Simulation summary

According to PBEsol, V (space group Im-3m) has a D(E) averaged from about 0.4 eV below to about 0.4 eV above EF of 1.599 states/eV per atom.

According to vdW-DF3-opt2, a neutral vacant P site (next to 4 Hf and 5 Ti) in tetragonal Ti3HfP2 (space group I4mm) (30-atom cell) has a D(E) averaged from about 0.4 eV below to about 0.4 eV above EF of 0.713 states/eV per atom.

According to LDA, tetragonal Ag2Pd9Nb (space group P4/mmm) has a D(E) averaged from about 0.4 eV below to about 0.4 eV above EF of 0.859 states/eV per atom.

According to PBEsol, a neutral Cu-on-Y antisite in YCu4P2 (space group P42/mnm) (28-atom cell) has a D(E) averaged from about 0.4 eV below to about 0.4 eV above EF of 0.255 states/eV per atom.

At the r2SCAN+D3(BJ) level, the neutral S self-interstitial in rhombohedral TaZr3S8 (space group R-3m) (24-atom cell) shows a D(E) averaged from about 0.4 eV below to about 0.4 eV above EF of 0.327 states/eV per atom.

According to r2SCAN+SOC, a Ti-for-Zr substitution in orthorhombic Pd3ZrGe2 (space group Pmc21) (1 in 4) has a D(E) averaged from about 0.4 eV below to about 0.4 eV above EF of 0.553 states/eV per atom.

According to vdW-DF, tetragonal TaTiHf2N (space group P4/mmm) has a D(E) averaged from about 0.4 eV below to about 0.4 eV above EF of 0.741 states/eV per atom.

According to PBEsol, Ni substituting for Cu in Rh2CuSi (space group Fm-3m) (1 in 8) has a D(E) averaged from about 0.4 eV below to about 0.4 eV above EF of 0.554 states/eV per atom, a degree of spin polarisation around EF of -5.94 %, a total spin magnetic moment of the cell of 0.711 Bohr magnetons and a highest spin magnetic moment among all atomic sites of 0.365 Bohr magnetons.

At the r2SCAN+rVV10 level, neutral interstitial H in rhombohedral NiPtBa2 (space group R3m) (28-atom cell) shows a D(E) averaged from about 0.4 eV below to about 0.4 eV above EF of 0.695 states/eV per atom, a degree of spin polarisation around EF of -6.48 %, a total spin magnetic moment of the cell of 2.841 Bohr magnetons and a highest spin magnetic moment among all atomic sites of 0.451 Bohr magnetons.

At the LAK level, a neutral vacant Al site (next to 10 Al) in triclinic Al11RhLa (space group P-1) (26-atom cell) shows a D(E) averaged from about 0.4 eV below to about 0.4 eV above EF of 0.361 states/eV per atom.

According to PBEsol, a Zr-for-Ca substitution in tetragonal Mg3CaBa2 (space group P4/mmm) (25% Zr) has a D(E) averaged from about 0.4 eV below to about 0.4 eV above EF of 0.968 states/eV per atom.

According to HSE12, Co substituting for Sn in Ta3Sn (space group Pm-3n) (6.25% Co) has a D(E) averaged from about 0.4 eV below to about 0.4 eV above EF of 0.665 states/eV per atom.

According to r2SCAN+SOC, a neutral vacant Ga site in hexagonal GaZr2N (space group P63/mmc) (32-atom cell) has a D(E) averaged from about 0.4 eV below to about 0.4 eV above EF of 0.403 states/eV per atom.

According to HISS, monoclinic Ni4Hf8As3P (space group Cm) has a D(E) averaged from about 0.4 eV below to about 0.4 eV above EF of 0.400 states/eV per atom.

At the HSE06 level, monoclinic Ga2V2Nb (space group C2/m) shows a D(E) averaged from about 0.4 eV below to about 0.4 eV above EF of 0.424 states/eV per atom.

At the r2SCAN+D3(BJ) level, trigonal Zr2Hf2Se5Te3 (space group P3m1) shows a D(E) averaged from about 0.4 eV below to about 0.4 eV above EF of 0.187 states/eV per atom.

At the AM05 level, a neutral vacant Mg site in cubic La3MgO (space group Pm-3m) (40-atom cell) shows a D(E) averaged from about 0.4 eV below to about 0.4 eV above EF of 0.957 states/eV per atom.

At the HSE06 level, monoclinic Pt3PdS8 (space group C2/m) shows a D(E) averaged from about 0.4 eV below to about 0.4 eV above EF of 0.313 states/eV per atom.

At the LDA level, a neutral Hf-on-Zr antisite (site 2 of 2) in ScHfZr6 (space group P-6m2) (24-atom cell) shows a D(E) averaged from about 0.4 eV below to about 0.4 eV above EF of 1.030 states/eV per atom.

According to MGGAC, a vanadium-for-Mo substitution in cubic Al2Mo3C (space group P4132) (1 in 12) has a D(E) averaged from about 0.4 eV below to about 0.4 eV above EF of 0.594 states/eV per atom.

According to TM, a neutral vacant Cu site (next to 8 Al and 2 Ir) in tetragonal Al8Cu2IrRu (space group P422) (48-atom cell) has a D(E) averaged from about 0.4 eV below to about 0.4 eV above EF of 0.433 states/eV per atom.

At the HISS+SOC level, orthorhombic TaB (space group Cmcm) shows a D(E) averaged from about 0.4 eV below to about 0.4 eV above EF of 0.150 states/eV per atom.

According to MS1, a Sb-for-Si substitution (8-fold site) in tetragonal AlPt4Sc2Si3 (space group P-4m2) (1 in 12) has a D(E) averaged from about 0.4 eV below to about 0.4 eV above EF of 0.489 states/eV per atom.

At the r2SCAN level, a Ge-for-Sb substitution (3-fold site) in monoclinic BaSb3 (space group C2/m) (1 in 24) shows a D(E) averaged from about 0.4 eV below to about 0.4 eV above EF of 0.150 states/eV per atom.

According to r2SCAN+SOC, a Ba-for-Sr substitution (18-fold site) in rhombohedral Al8InSr5 (space group R-3m) (1 in 20) has a D(E) averaged from about 0.4 eV below to about 0.4 eV above EF of 0.420 states/eV per atom.

At the LDA level, cubic In15YP16 (space group Im-3m) shows a D(E) averaged from about 0.4 eV below to about 0.4 eV above EF of 0.502 states/eV per atom.

According to r2SCAN, a Ga-for-Sn substitution in tetragonal Sn2ScLa9 (space group P4/mmm) (1 in 4) has a D(E) averaged from about 0.4 eV below to about 0.4 eV above EF of 1.264 states/eV per atom.

At the r2SCAN+SOC level, a neutral Pt interstitial in La2Pt4Al3Si (space group P-4m2) (30-atom cell) shows a D(E) averaged from about 0.4 eV below to about 0.4 eV above EF of 0.509 states/eV per atom.

At the PBEsol level, hexagonal SnZn3RhLa3Ge (space group P-6) shows a D(E) averaged from about 0.4 eV below to about 0.4 eV above EF of 0.425 states/eV per atom and a ΔE_mix vs. P-62m La3RhZn3Sn2 and P-62m La3RhZn3Ge2 of 7.476 meV per atom.

At the BEEF-vdW level, hexagonal SnCu3 (space group P63/mmc) shows a D(E) averaged from about 0.4 eV below to about 0.4 eV above EF of 0.275 states/eV per atom.

At the PBEsol level, a Mo-for-Mn substitution (next to 4 Co and 4 Mn) in inverse Heusler GaCoMn2 (space group F-43m) (1 in 16) (remark: doubtful) shows a D(E) averaged from about 0.4 eV below to about 0.4 eV above EF of 0.558 states/eV per atom, a degree of spin polarisation around EF of 54.22 %, a total spin magnetic moment of the cell of 15.14 Bohr magnetons and a highest spin magnetic moment among all atomic sites of 2.668 Bohr magnetons.

At the r2SCAN level, Ti6GaC (space group R-3) shows a D(E) averaged from about 0.4 eV below to about 0.4 eV above EF of 0.913 states/eV per atom.